[DFT (PBEsol)] monoclinic Y2C3N6 (C2/m), biaxially strained by -1.5% in the (001) plane: E_strained − E_unstrained = 3.039 meV per atom, mean in-plane stress σ∥ (positive = tensile) = -2.665 GPa